Calculated properties

## hexagonal Na$_6$CrS$_4$ (P6$_3$mc), FM state
PBEsol results
average volume per atom: 21.5 Å^3/atom

## Sc5Co4Ge (P4/mmm)
r2SCAN results
polycrystalline longitudinal sound velocity: 5.694 km/s
speed of sound (shear waves, polycrystal): 3.310 km/s
Debye temperature from elastic constants: 431.8 K

## Rh3IrAl4 (P4/mmm), +1% biaxial strain in the (110) plane
CHGNet 0.3.0 (machine-learned potential) results
average volume per atom: 13.8 Å^3/atom

## orthorhombic Fe$_2$Pt$_2$Ni$_3$ (Cmmm), +0.5% uniaxial strain parallel to [100]
PBEsol results
electronic density of states near the Fermi level (within about 0.2 eV): 1.138 states/eV per atom
spin polarization ratio near the Fermi energy: -52.83 %
largest on-site spin moment: 2.625 μ_B
E$_{strained}$ − E$_{unstrained}$: 0.126 meV/atom
uniaxial stress (tension positive): 1.188 GPa

## tetragonal Ba$_2$Ca$_2$AsBiS (I4mm)
rSCAN results
remark: doubtful
harmonic average of the effective mass of holes over crystal directions: 0.273 m0

## trigonal Hg$_2$Cd$_4$S$_3$Se$_3$ (P3m1), at p = 1 GPa
SCAN0 results
computed band gap: 1.77 eV

## orthorhombic S (sulfur) (Cmcm)
TASK results
computed band gap: 2.06 eV
lab value: S (Fddd): band gap = 2.65 eV (direct)

## orthorhombic Rb$_2$MnBr$_4$ (Fmmm), -2% uniaxial strain parallel to [001]
BLYP results
largest on-site spin moment: 4.463 μ_B

## monoclinic C$_6$H$_5$PO$_3$ (P2$_1$/m), at p = 1 GPa
rVV10 results
average volume per atom: 10.1 Å^3/atom

## tetragonal Ba$_2$Fe$_2$OSe$_2$Br$_2$ (I4/mmm)
CHGNet 0.3.0 (machine-learned potential) results
lowest zone-centre optic mode frequency (negative when imaginary): 50.01 cm⁻¹

## LaCoSn4 (Cmcm)
r2SCAN results
computed band gap: 0.00 eV

## orthorhombic ordered K$_2$CuP$_{0.5}$Sb$_{0.5}$ (Amm2)
PBEsol results
formation energy from the elements: -0.30 eV/atom